r²SCAN predicts that an Ir_Nb center (6-fold site) in Ba5Nb4O15 (P-3m1, no. 164) (1 of 4 replaced) has a lattice constant a of 5.779 Å, a unit-cell parameter c of 11.80 Å, an average distance from the dopant site to its 6 nearest neighbors of 1.987 Å and an atomic volume change ΔΩ/Ω0 of -1.249 %.
r2SCAN+D3(BJ) gives a Bi_Mg center in magnesium telluride (R-3m, no. 166) (1 of 14 replaced) a lattice constant a of 4.653 Å, a unit-cell parameter c of 21.36 Å, an average distance from the dopant site to its 4 nearest neighbors of 3.139 Å and an atomic volume change ΔΩ/Ω0 of 1.519 %.
PBEsol gives an Al_Si center in X1-gadolinium oxyorthosilicate (1 of 4 replaced) a lattice constant a of 9.167 Å, a b lattice parameter of 6.964 Å, a unit-cell parameter c of 6.736 Å, an average distance from the dopant site to its 4 nearest neighbors of 1.756 Å and an atomic volume change ΔΩ/Ω0 of 0.943 %.
r2SCAN+D3(BJ) predicts that zirconium ditelluride (Cmc21, no. 36) has a lattice constant a of 3.988 Å, a b lattice parameter of 6.890 Å, a unit-cell parameter c of 13.75 Å, a crystal density of 6.092 g cm⁻³, an average nearest-neighbour interatomic distance of 2.900 Å and an avg. distance from Te to its 3 NNs of 2.903 Å. In the lab, ZrTe2 (P-3m1) shows a density of 6.38 g/cm³.
r2SCAN+rVV10 gives PbSnSe2 (R3m) a lattice constant a of 4.174 Å, a unit-cell parameter c of 22.92 Å, a crystal density of 6.968 g cm⁻³, an average nearest-neighbour interatomic distance of 2.885 Å and a mean interlayer distance of 7.641 Å.
r²SCAN gives a N_O center (next to 4 Zn) in ordered Mg0.125Zn0.875O (I-42m, no. 121) (1 of 16 replaced) a lattice constant a of 4.523 Å, a unit-cell parameter c of 18.43 Å, an average distance from the dopant site to its 4 nearest neighbors of 1.936 Å and an atomic volume change ΔΩ/Ω0 of -0.102 %.
HSE06 predicts that a La_Y center in a sheet of yttrium iodide (1 of 8 replaced) has a lattice constant a of 7.734 Å, a thickness t measured between outermost atomic centres of 3.627 Å, an average distance from the dopant site to its 6 nearest neighbors of 3.169 Å and a relative change in area per atom of 1.634 %.
r²SCAN predicts that Ni3AuPb6 (C2/m, no. 12) has a lattice constant a of 7.744 Å, a b lattice parameter of 4.459 Å, a unit-cell parameter c of 13.31 Å, a crystal density of 11.90 g cm⁻³, an average nearest-neighbour interatomic distance of 2.751 Å and an avg. distance from Pb to its 4 NNs of 2.816 Å.